Computed values

## Co3Se2S2 [C2/m]
HSE06 results
calculated direct band gap: 1.02 eV

## BaRhIrGa2 [P4/nmm]
r²SCAN results
barium electric field gradient (Vzz): -2.20 ×10²¹ V/m²
quadrupole asymmetry parameter for barium: 0.00
absolute value of the nuclear quadrupole coupling constant of barium: 12.6 MHz
max. NQR freq. (Ba): 6.28 MHz
rhodium electric field gradient (Vzz): 8.43 ×10²¹ V/m²
quadrupole asymmetry parameter for rhodium: 0.00

## La3IrPt2Sn3 [P-62m]
r²SCAN results
remark: metallic, and in good metals electrons carry most of the heat
B/G ratio: 2.12
longitudinal wave velocity: 4.02 km/s
transverse acoustic velocity: 2.17 km/s
mean sound velocity vm: 2.42 km/s
Debye temperature (ΘD): 251 K
minimum lattice thermal conductivity: 0.56 W/m-K

## MnCo2InC [P4/mmm]
r²SCAN results
relative change in magnetic moment per unit volumetric strain, (dM/M)/(dV/V): 1.45
bulk modulus: 137 GPa

## Li2UI6 [P-31c]
r²SCAN+rVV10 shifted to the HSE06 gap results
n(E ⊥ c) at 589 nm: 2.14
c-axis refractive index at 589 nm: 2.10

## C16H22Cl2N2O6PdS2 [P-1]
r²SCAN+rVV10 results
atomic volume: 10.6 Å^3/atom

## Ti2PdC [R-3m]
r²SCAN results
ε″ (interband, 0.5 eV): 52
ε″ (interband, 0.75 eV): 48
ε″ (interband, 1 eV): 37
ε″ (interband, 1.25 eV): 31
ε″ (interband, 1.5 eV): 23
ε″ (interband, 2 eV): 14

## Ti4GaAl5 [P4/m]
r²SCAN results
ε″ (interband, 3 eV): 14
ε″ (interband, 5 eV): 11

## Sr2InF7 [P2_1/c]
HSE06 results
calculated bandgap: 7.47 eV

## O'3-NaNiO2
r²SCAN+U results
per-atom electron population of the occupied Ni(3d) states: 8.1
band center ε_3d − E_VBM of occupied Ni states: -3.52 eV
per-atom electron population of the occupied O(2p) states: 5.1
band center ε_2p − E_VBM of occupied O states: -3.10 eV

## SrPtGe3 [I4mm]
r²SCAN results
calculated Eg^SOC: 0.00 eV
experimental value: band gap = 0 eV (BaNiSn3 type, a metal, no gap)

## MoMnAlC [P-3m1]
r²SCAN results
per-atom electron population of the occupied C(2p) states: 3.2
barycentre of the filled part of the C 2p band referenced to the Fermi energy: -5.52 eV

## Ag3ThI2Cl6 [C2/m]
HSE06 results
max abs(m) in I atomic spheres: 0.15 μB
max abs(m) in Ag atomic spheres: 0.12 μB

## Rh2SbAs [P2_1/m]
r²SCAN results
average Rh Bader charge: -0.28 e
average Sb Bader charge: 0.49 e
average As Bader charge: 0.07 e

## Mg16HfAl12 [R3m]
r²SCAN results
ρλ along the worst axis: 25.0 ×10⁻¹⁶ Ω m²

## F [Cmce]
r²SCAN+rVV10 results
per-atom electron population of the occupied F(2p) states: 4.9
band center ε_2p − E_VBM of occupied F states: -2.77 eV